GGA-PBEsol run on CsSrSbBr6 (space group #149), (11-20) facet, t_film = 11.4 Å finished: specific surface energy = 0.15 J m⁻²
SevenNet-0+D3(BJ) (machine-learned potential) run on ScTaO4 (scandium orthotantalate) (space group #31), (010) facet, t_film = 12.6 Å finished: specific surface energy = 0.97 J m⁻²
HSE run on AgSbS2 (silver antimony disulfide) (space group #13) finished: enthalpy of formation = -0.20 eV atom⁻¹; vs measured: AgSbS2 (phase not stated): formation enthalpy = -103 kJ/mol (298 K, EMF)
r²SCAN run on cadmium tin telluride CdSn3Te4 (space group #221) finished: bulk modulus K = 47 GPa
PET-OMat-S (machine-learned potential) run on Mg-La-Pt compound MgLaPt (space group #129), silver substituting for magnesium (Ag_Mg), substitution level 1/8 finished: substitution energy E_sub = -0.05 eV
HSE run on enargite-type copper(I) tetrathiophosphate, bismuth substituting for phosphorus (Bi_P), substitution level 1/4 finished: theoretical maximum gap around the Fermi energy = 1.359 eV, theoretical energy of the lowest unoccupied state relative to the highest occupied state = 0.852 eV
HSE run on Mg-Ag-In compound Mg4Ag3In (space group #123), cadmium substituting for indium (Cd_In), substitution level 1/4 (remark: doubtful) finished: N(E) within ~0.4 eV of EF = 0.223 states/eV per atom
HISS+SOC run on BaTiO3 (barium titanium oxide) (space group #12), (001) facet, t_film = 12.1 Å finished: CBM depth below vacuum = 1.91 eV; vs measured: BaTiO3 (phase not stated): electron affinity = 3.82 eV (conduction band minimum relative to vacuum)